Simulation summary

Crystal  System  Functional  Remark  Result
low-density amorphous InGaZnO4 (5.53 g/cm³)  O atom (bonded to 1 In and 3 Zn; 2.42 Å from the defect) at interstitial H (charge -1; as H on metal; nearest metals In at 1.9 Å, In at 2.0 Å, Zn at 2.2 Å, Ga at 3.2 Å and Zn at 3.3 Å)  r²SCAN  not checked against measurements; a learned potential made the glass; usually not the lowest form at this charge; without the cell's charged background, about 0.2 eV higher per unit of positive charge; with the core hole its sign may differ  initial-state O 1s binding-energy shift (relative to its element's mean in the defect-free film) 0.42 eV; initial-state O 1s binding-energy shift (relative to the same atom without the defect) -0.35 eV
low quartz (SiO2)  H_i–O_i, charge +1, atom: Si with 4 O at 1.58 to 1.76 Å, 2.5 Å from the defect  r²SCAN  -  Bader charge of Si (ground state) 3.22 e; change in the Bader charge of Si (from the perfect crystal) -0.01 e